Relaxed structures from a DFT study of As on Ga's site at the As core of the Frank partial of vacancy type in GaAs (F-43m)

They can include metastable forms and reference structures, such as a clean host or a free molecule. Learned potentials proposed many of the starting structures, and made any amorphous part.

The defect in the dipole's cell (As309Ga307, charge -2), relaxed in r2SCAN:
616
Lattice="21.3215 -21.2769 -1.8854 20.0624 21.2769 1.9412 0 0 16.0337" pbc="T T T"
As 23.968 -11.882 0.042
As 17.001 -11.647 0.046
Ga 19.347 -10.958 0.047
Ga 26.287 -11.045 0.034
Ga 12.423 -10.377 0.04
As 26.291 -8.584 0.031
As 19.382 -8.509 0.04
As 12.431 -7.919 0.024
Ga 21.703 -7.761 0.04
Ga 28.536 -7.612 0.012
As 33.077 -7.495 0.048
Ga 14.806 -7.389 0.021
Ga 7.888 -6.59 0.024
As 21.712 -5.316 0.037
As 28.513 -5.204 0.02
As 14.833 -4.96 -0.005
Ga 24.01 -4.546 0.035
Ga 17.179 -4.333 0.025
As 7.964 -4.119 0.02
Ga 30.56 -3.886 0.035
As 35.283 -3.754 0.05
Ga 10.333 -3.506 -0.032
Ga 3.38 -2.954 0.009
Ga 37.641 -2.866 0.049
As 24.107 -2.112 0.032
As 17.212 -1.914 0.019
Ga 29.549 -1.702 0.029
Ga 19.534 -1.179 0.035
Ga 26.368 -1.223 0.019
As 3.549 -0.472 0.004
As 37.711 -0.368 0.038
Ga 8.527 0.2 0.042
As 19.105 -18.354 0.074
Ga 21.494 -17.592 0.076
As 21.58 -15.128 0.057
Ga 23.939 -14.348 0.051
Ga 16.944 -14.11 0.058
Ga 35.273 -6.288 0.058
Ga 14.847 2.141 0.32
As 12.576 1.812 1.438
Ga 9.506 7.419 1.936
As 9.564 9.925 1.926
Ga 11.686 11.277 1.948
As 21.06 17.56 1.946
As 20.481 -11.824 2.049
As 27.468 -11.78 2.049
As 13.542 -11.329 2.034
Ga 22.817 -11.053 2.047
Ga 15.898 -10.722 2.045
Ga 29.688 -10.623 2.021
As 22.846 -8.593 2.04
As 15.923 -8.274 2.032
As 29.758 -8.158 2.029
Ga 25.154 -7.768 2.037
As 8.97 -7.551 2.031
Ga 18.269 -7.627 2.037
Ga 11.324 -6.952 2.026
Ga 31.894 -6.797 2.043
As 25.156 -5.317 2.034
As 18.291 -5.19 2.032
As 11.335 -4.481 2.038
Ga 20.605 -4.458 2.037
Ga 27.414 -4.385 2.024
As 31.891 -4.283 2.04
Ga 13.728 -4.085 1.999
As 4.53 -3.815 2.018
Ga 6.927 -3.112 2.022
Ga 34.056 -2.947 2.043
As 20.678 -2.021 2.031
As 27.736 -1.954 2.024
As 13.718 -1.666 2.002
Ga 22.986 -1.25 2.032
Ga 16.11 -1.071 2.033
As 7.187 -0.585 2.042
As 34.065 -0.315 2.03
Ga 4.825 0.322 2.011
Ga 38.964 0.442 2.032
Ga 31.877 0.99 2.021
As 22.993 1.177 2.033
Ga 25.298 1.954 2.024
As 4.95 2.822 1.987
As 32.155 3.474 2.01
Ga 7.345 3.644 2.004
Ga 34.54 4.026 2.009
As 11.867 4.074 1.983
As 25.303 4.362 2.016
As 18.549 4.522 2.041
Ga 27.646 4.932 2.012
Ga 14.043 5.214 2.045
Ga 20.83 5.304 2.022
As 7.315 6.19 1.954
As 34.648 6.512 1.995
As 27.722 7.366 1.994
As 14.004 7.614 1.979
As 20.843 7.744 1.991
Ga 30.1 7.873 1.993
Ga 16.267 8.546 1.982
Ga 23.156 8.489 1.991
As 30.121 10.329 1.98
As 23.193 10.934 1.975
As 16.285 10.996 1.961
Ga 25.534 11.627 1.975
Ga 18.593 11.849 1.966
As 25.583 14.076 1.962
As 18.635 14.308 1.952
Ga 20.979 15.101 1.956
As 22.672 -18.412 2.089
Ga 17.937 -17.502 2.077
As 25.103 -15.147 2.066
As 18.061 -15.023 2.06
Ga 20.422 -14.288 2.062
Ga 27.443 -14.283 2.065
As 16.289 1.314 2.092
Ga 18.544 2.092 2.051
As 12.803 1.615 3.869
As 10.703 6.739 3.943
As 17.506 17.584 3.941
Ga 19.881 18.39 3.943
As 19.986 20.868 3.923
As 17.004 -11.654 4.044
Ga 12.44 -10.391 4.031
As 26.283 -8.575 4.048
As 19.386 -8.51 4.039
As 12.456 -7.942 4.005
Ga 21.707 -7.762 4.043
Ga 28.518 -7.582 4.033
Ga 14.818 -7.366 4.035
Ga 7.87 -6.617 4.037
As 21.717 -5.316 4.037
As 28.5 -5.182 4.036
As 14.846 -4.928 4.026
Ga 24.016 -4.547 4.038
Ga 17.196 -4.332 4.043
As 7.919 -4.145 4.039
Ga 30.558 -3.882 4.042
As 35.28 -3.745 4.047
Ga 3.367 -2.95 4.012
As 24.11 -2.112 4.034
As 17.253 -1.914 4.033
Ga 29.547 -1.699 4.012
Ga 19.565 -1.171 4.035
Ga 26.373 -1.229 4.035
As 3.501 -0.467 3.986
As 37.709 -0.364 4.034
Ga 1.164 0.39 3.981
As 30.537 0.499 4.03
Ga 35.362 0.506 4.021
As 26.404 1.152 4.037
Ga 21.874 2.016 4.043
As 8.556 2.813 4.025
As 35.615 3.038 4.016
Ga 3.744 3.651 3.981
As 28.737 4.12 4.034
As 21.922 4.452 4.032
Ga 31.124 4.482 4.026
Ga 24.224 5.197 4.037
Ga 17.421 5.342 4.04
As 31.208 6.94 4.002
Ga 33.571 7.486 3.996
As 24.271 7.628 3.994
As 17.429 7.775 3.99
Ga 12.782 8.144 3.996
Ga 26.61 8.287 3.977
Ga 19.723 8.586 3.994
As 12.862 10.624 3.965
As 26.644 10.721 3.973
As 19.748 11.034 3.974
Ga 29.018 11.268 3.981
Ga 15.094 11.724 3.967
Ga 22.075 11.805 3.975
As 15.14 14.216 3.951
As 22.13 14.261 3.963
Ga 24.488 14.989 3.967
Ga 17.459 15.11 3.954
As 19.1 -18.353 4.086
Ga 21.488 -17.59 4.093
As 21.572 -15.125 4.073
Ga 23.927 -14.344 4.073
Ga 16.943 -14.117 4.061
As 23.959 -11.878 4.059
Ga 19.349 -10.96 4.05
Ga 26.274 -11.034 4.055
As 33.07 -7.464 4.055
Ga 35.272 -6.274 4.06
Ga 10.287 -3.609 4.137
Ga 37.639 -2.861 4.053
Ga 12.755 -0.738 4.136
Ga 8.336 0.211 4.134
As 19.583 1.259 4.083
Ga 15.15 2.065 4.084
As 15.18 4.48 4.059
Ga 10.787 4.139 4.2
As 10.388 -1.202 4.8
Ga 28.617 1.829 4.791
Ga 9.477 7.507 5.877
As 9.535 9.996 5.914
Ga 11.672 11.319 5.948
As 13.544 -11.337 6.04
Ga 15.902 -10.74 6.045
Ga 29.675 -10.601 6.027
As 15.936 -8.299 6.025
As 29.753 -8.139 6.041
As 8.977 -7.567 6.039
Ga 18.277 -7.641 6.044
Ga 11.363 -7.086 6.033
As 25.152 -5.308 6.047
As 18.309 -5.208 6.038
As 11.417 -4.662 6.037
Ga 20.616 -4.468 6.043
Ga 27.41 -4.375 6.045
As 4.491 -3.832 6.024
Ga 6.868 -3.127 6.037
As 20.686 -2.034 6.038
As 27.75 -1.947 6.04
Ga 22.991 -1.261 6.04
As 6.959 -0.585 6.039
As 34.13 -0.341 6.039
Ga 4.68 0.349 6.012
Ga 38.951 0.443 6.042
Ga 31.938 0.87 6.03
As 22.959 1.166 6.046
Ga 25.233 1.915 6.034
As 4.932 2.837 5.995
As 32.153 3.411 6.018
Ga 7.347 3.65 6.022
Ga 34.526 4.015 6.017
As 25.348 4.344 6.021
Ga 27.674 5.067 6.015
Ga 20.81 5.292 6.036
As 7.314 6.209 5.954
As 34.647 6.502 6
As 13.997 7.49 5.986
As 27.709 7.464 6.001
As 20.854 7.735 5.994
Ga 30.105 7.891 6.001
Ga 16.24 8.5 5.99
Ga 23.164 8.487 5.996
As 30.134 10.343 5.988
As 23.19 10.928 5.981
As 16.277 10.965 5.972
Ga 25.535 11.598 5.984
Ga 18.585 11.836 5.974
As 25.571 14.051 5.974
As 18.629 14.3 5.96
Ga 20.973 15.096 5.963
As 21.051 17.558 5.951
As 22.675 -18.41 6.102
Ga 17.932 -17.501 6.087
As 25.11 -15.143 6.083
As 18.055 -15.022 6.071
Ga 20.414 -14.285 6.074
Ga 27.459 -14.291 6.081
As 20.475 -11.82 6.06
As 27.467 -11.781 6.063
Ga 22.81 -11.046 6.061
As 22.841 -8.587 6.052
Ga 25.148 -7.759 6.052
Ga 31.889 -6.777 6.055
As 31.888 -4.264 6.052
Ga 13.762 -4.052 6.056
Ga 34.072 -2.957 6.053
As 13.882 -1.628 6.105
Ga 16.22 -1.059 6.069
Ga 18.45 2.098 6.096
As 18.516 4.528 6.06
Ga 13.904 5.041 6.063
As 16.15 1.342 6.174
As 11.998 3.514 6.233
Ga 28.616 1.831 7.265
As 10.384 -1.2 7.362
As 10.657 6.926 7.887
As 17.502 17.59 7.948
As 19.976 20.874 7.933
As 12.466 -7.994 8.037
Ga 14.831 -7.424 8.03
Ga 7.873 -6.621 8.041
As 14.882 -5.004 8.018
Ga 17.216 -4.355 8.048
As 7.926 -4.153 8.029
Ga 10.303 -3.63 7.967
Ga 3.353 -2.953 8.026
Ga 26.372 -1.224 8.038
As 3.462 -0.469 8.015
Ga 8.311 0.203 7.982
Ga 1.142 0.393 8.005
As 30.536 0.502 8.03
As 26.405 1.156 8.033
As 8.591 2.832 8.02
As 35.613 3.038 8.025
Ga 3.754 3.655 8.001
As 28.736 4.126 8.002
As 21.931 4.449 8.032
Ga 31.125 4.481 8.007
Ga 24.23 5.195 8.008
As 31.208 6.938 8.003
Ga 33.573 7.482 7.999
As 24.268 7.625 8.006
As 17.445 7.766 7.987
Ga 12.804 8.194 7.961
Ga 26.607 8.28 8.022
Ga 19.736 8.578 7.991
As 12.868 10.659 7.951
As 26.639 10.711 7.999
As 19.748 11.027 7.979
Ga 29.012 11.256 7.993
Ga 15.103 11.745 7.966
Ga 22.073 11.797 7.983
As 15.14 14.234 7.954
As 22.119 14.252 7.97
Ga 24.472 14.975 7.973
Ga 17.46 15.118 7.96
Ga 19.876 18.396 7.951
As 19.098 -18.353 8.096
Ga 21.485 -17.59 8.1
As 21.569 -15.125 8.082
Ga 23.924 -14.342 8.082
Ga 16.943 -14.114 8.073
As 23.957 -11.876 8.068
As 17.003 -11.652 8.056
Ga 19.347 -10.958 8.064
Ga 26.272 -11.03 8.064
Ga 12.437 -10.432 8.053
As 26.282 -8.572 8.059
As 19.384 -8.508 8.055
Ga 21.704 -7.759 8.057
Ga 28.521 -7.587 8.055
As 33.07 -7.459 8.062
Ga 35.275 -6.272 8.073
As 21.716 -5.313 8.054
As 28.501 -5.185 8.054
Ga 24.014 -4.543 8.054
Ga 30.556 -3.88 8.061
As 35.281 -3.743 8.066
Ga 37.641 -2.86 8.067
As 24.11 -2.109 8.051
As 17.305 -1.941 8.059
Ga 29.547 -1.696 8.051
Ga 19.6 -1.186 8.059
Ga 12.723 -0.653 8.083
As 37.712 -0.363 8.057
Ga 35.363 0.506 8.053
As 19.613 1.245 8.066
Ga 21.894 2.014 8.06
Ga 10.761 4.409 8.145
As 15.118 4.489 8.105
Ga 17.385 5.331 8.069
Ga 14.993 2.083 8.237
As 12.632 1.689 8.816
Ga 9.457 7.585 9.86
As 9.518 10.047 9.933
Ga 11.68 11.327 9.947
As 15.935 -8.303 10.047
As 8.968 -7.57 10.045
Ga 11.343 -7.034 10.009
As 11.368 -4.601 9.992
Ga 13.751 -4.151 10.004
As 4.501 -3.838 10.025
Ga 6.887 -3.141 10.028
As 13.822 -1.761 9.999
Ga 16.156 -1.111 10.044
As 7.048 -0.628 9.993
As 34.067 -0.313 10.05
Ga 4.754 0.318 9.992
Ga 31.878 0.99 10.039
As 4.959 2.819 10.007
As 32.154 3.474 10.028
Ga 7.391 3.593 10.018
Ga 34.539 4.025 10.028
As 25.305 4.36 10.031
As 18.547 4.514 10.048
Ga 27.647 4.928 10.028
Ga 20.828 5.299 10.033
As 7.347 6.187 9.968
As 34.647 6.51 10.012
As 27.719 7.36 10.012
As 14.085 7.648 9.955
As 20.843 7.739 10.008
Ga 30.097 7.865 10.01
Ga 23.155 8.482 10.008
Ga 16.328 8.57 9.983
As 30.123 10.318 9.997
As 23.186 10.925 9.991
As 16.305 11.015 9.972
Ga 25.526 11.612 9.992
Ga 18.608 11.858 9.98
As 25.568 14.057 9.978
As 18.636 14.314 9.967
Ga 20.976 15.101 9.972
As 21.043 17.56 9.96
As 22.678 -18.416 10.105
Ga 17.933 -17.501 10.098
As 25.11 -15.154 10.083
As 18.055 -15.022 10.082
Ga 20.415 -14.286 10.085
Ga 27.454 -14.294 10.062
As 20.475 -11.822 10.072
As 27.466 -11.785 10.068
As 13.545 -11.345 10.064
Ga 22.81 -11.048 10.072
Ga 15.902 -10.743 10.061
Ga 29.677 -10.615 10.067
As 22.84 -8.589 10.064
As 29.754 -8.151 10.068
Ga 25.147 -7.761 10.064
Ga 18.274 -7.637 10.061
Ga 31.893 -6.793 10.071
As 25.152 -5.311 10.06
As 18.307 -5.202 10.064
Ga 20.615 -4.463 10.062
Ga 27.41 -4.379 10.061
As 31.89 -4.279 10.065
Ga 34.057 -2.945 10.064
As 20.698 -2.027 10.072
As 27.734 -1.95 10.056
Ga 23 -1.253 10.062
Ga 38.96 0.442 10.061
As 22.998 1.175 10.071
As 16.287 1.286 10.115
Ga 25.302 1.953 10.051
Ga 18.538 2.083 10.077
Ga 13.991 5.249 10.124
As 11.566 4.768 10.539
As 10.298 -1.276 11.187
As 12.778 1.484 11.305
As 10.838 6.88 11.726
Ga 12.554 -0.854 11.902
Ga 12.887 8.264 11.941
As 12.448 -7.95 12.031
Ga 14.82 -7.414 12.047
Ga 7.859 -6.623 12.049
As 14.857 -4.993 12.026
As 7.906 -4.165 12.044
Ga 10.265 -3.562 11.965
Ga 3.371 -2.959 12.03
Ga 29.548 -1.702 12.035
As 3.526 -0.478 12.019
Ga 8.374 0.028 12.026
Ga 1.184 0.385 12.015
As 30.538 0.496 12.049
Ga 35.361 0.505 12.046
Ga 15.042 2.091 12.034
As 8.567 2.578 12.021
As 35.612 3.038 12.037
Ga 3.752 3.639 11.995
As 21.922 4.445 12.042
Ga 31.122 4.48 12.044
Ga 17.435 5.334 12.049
As 31.206 6.936 12.02
Ga 33.571 7.476 12.019
As 24.262 7.62 12.015
As 17.432 7.768 12.008
Ga 26.602 8.277 11.995
Ga 19.726 8.577 12.015
As 12.889 10.7 11.956
As 26.635 10.707 11.99
As 19.743 11.026 11.991
Ga 29.009 11.255 11.996
Ga 15.127 11.756 11.977
Ga 22.068 11.794 11.994
As 15.15 14.238 11.965
As 22.117 14.248 11.978
Ga 24.47 14.972 11.982
Ga 17.467 15.12 11.971
As 17.507 17.59 11.959
Ga 19.879 18.394 11.965
As 19.98 20.871 11.959
As 19.103 -18.354 12.104
Ga 21.493 -17.595 12.108
As 21.575 -15.129 12.09
Ga 23.933 -14.349 12.086
Ga 16.94 -14.118 12.084
As 23.96 -11.881 12.077
As 16.999 -11.655 12.072
Ga 19.344 -10.961 12.075
Ga 26.275 -11.04 12.071
Ga 12.433 -10.395 12.057
As 26.283 -8.579 12.068
As 19.382 -8.512 12.067
Ga 21.702 -7.762 12.068
Ga 28.522 -7.594 12.074
As 33.076 -7.482 12.072
Ga 35.275 -6.279 12.08
As 21.715 -5.318 12.067
As 28.503 -5.191 12.068
Ga 24.012 -4.546 12.065
Ga 17.19 -4.341 12.065
Ga 30.559 -3.886 12.071
As 35.283 -3.749 12.066
Ga 37.642 -2.862 12.075
As 24.11 -2.113 12.068
As 17.248 -1.922 12.071
Ga 19.557 -1.178 12.067
Ga 26.37 -1.227 12.063
As 37.711 -0.365 12.061
As 26.406 1.153 12.062
As 19.547 1.253 12.121
Ga 21.848 2.011 12.072
As 28.736 4.117 12.052
As 15.183 4.487 12.072
Ga 24.223 5.19 12.051
Ga 11.047 3.05 12.187
Ga 28.62 1.827 12.812
As 13.748 -1.71 13.934
As 7.337 6.134 13.923
Ga 9.537 7.329 13.855
As 9.592 9.875 13.879
Ga 29.736 -10.715 14.034
As 29.783 -8.223 14.048
Ga 11.333 -7.013 14.027
As 11.335 -4.577 13.996
Ga 13.704 -4.127 14.005
As 4.509 -3.834 14.038
Ga 16.093 -1.049 14.045
Ga 4.806 0.3 14.021
Ga 31.938 0.869 14.049
As 4.962 2.802 13.989
As 32.151 3.41 14.037
Ga 7.381 3.566 13.989
Ga 34.524 4.016 14.039
As 25.343 4.343 14.04
Ga 27.671 5.063 14.034
Ga 20.812 5.275 14.045
As 34.644 6.503 14.027
As 13.979 7.486 13.968
As 27.705 7.459 14.019
As 20.839 7.722 14.02
Ga 30.1 7.888 14.018
Ga 16.233 8.487 14.006
Ga 23.151 8.476 14.018
As 30.127 10.338 14.005
As 23.18 10.917 14
As 16.275 10.957 13.986
Ga 11.685 11.293 13.963
Ga 25.524 11.588 14
Ga 18.582 11.831 13.993
As 25.561 14.037 13.985
As 18.627 14.296 13.978
Ga 20.972 15.092 13.982
As 21.052 17.554 13.969
As 22.691 -18.416 14.111
Ga 17.934 -17.501 14.104
As 25.131 -15.159 14.082
As 18.056 -15.022 14.09
Ga 20.417 -14.287 14.09
Ga 27.487 -14.312 14.065
As 20.476 -11.823 14.079
As 27.486 -11.807 14.062
As 13.535 -11.321 14.072
Ga 22.811 -11.05 14.077
Ga 15.896 -10.737 14.073
As 22.841 -8.591 14.072
As 15.924 -8.297 14.061
Ga 25.148 -7.764 14.069
As 8.965 -7.564 14.053
Ga 18.266 -7.639 14.069
Ga 31.896 -6.812 14.076
As 25.154 -5.312 14.068
As 18.294 -5.206 14.067
Ga 20.604 -4.468 14.068
Ga 27.409 -4.374 14.066
As 31.896 -4.291 14.071
Ga 6.896 -3.135 14.056
Ga 34.074 -2.968 14.072
As 20.668 -2.034 14.072
As 27.75 -1.947 14.062
Ga 22.974 -1.262 14.067
As 7.123 -0.631 14.084
As 34.127 -0.347 14.059
Ga 38.964 0.441 14.067
As 22.951 1.164 14.063
Ga 25.226 1.915 14.052
Ga 18.32 2.074 14.106
As 18.521 4.504 14.06
Ga 13.888 5.025 14.052
As 15.959 1.353 14.195
As 12.148 3.319 14.309
As 10.488 -1.154 15.316
Ga 28.618 1.83 15.284
As 12.773 -0.556 15.934
Ga 10.671 4.305 15.914
As 10.67 6.811 15.915
Ga 1.198 0.385 16.024
As 30.536 0.498 16.047
As 26.405 1.156 16.046
As 8.56 2.839 16.04
As 35.614 3.036 16.043
Ga 3.772 3.636 15.995
As 28.735 4.125 16.022
Ga 31.123 4.482 16.025
Ga 24.225 5.192 16.026
As 31.206 6.94 16.021
Ga 33.567 7.493 16.024
As 24.264 7.622 16.025
As 17.42 7.763 16.018
Ga 12.804 8.143 15.968
Ga 26.603 8.28 16.04
Ga 19.715 8.577 16.016
As 12.864 10.621 15.97
As 26.635 10.712 16.016
As 19.742 11.026 15.999
Ga 29.007 11.261 16.008
Ga 15.095 11.728 15.982
Ga 22.069 11.795 16.002
As 15.14 14.221 15.973
As 22.121 14.25 15.988
Ga 24.476 14.976 15.986
Ga 17.46 15.112 15.978
As 17.508 17.586 15.967
Ga 19.885 18.391 15.972
As 19.997 20.869 15.963
Ga 35.362 0.504 16.069
As 19.567 1.251 16.054
Ga 21.862 2.012 16.06
As 21.924 4.446 16.051
As 15.168 4.514 16.069
Ga 17.43 5.327 16.069
